Calculated properties

At the PBEsol level, K₂InBiI₅Br in P1, No. 1 shows a longitudinal speed of sound in a polycrystal of 2.140 km/s, a transverse speed of sound in a polycrystal of 0.998 km/s and an elastic Debye temperature of 94.87 K.
At the PBEsol level, ordered Ta₀.₅Nb₁.₅Ru in Amm2, No. 38 shows a longitudinal speed of sound in a polycrystal of 5.359 km/s, a transverse speed of sound in a polycrystal of 2.409 km/s and an elastic Debye temperature of 319.7 K.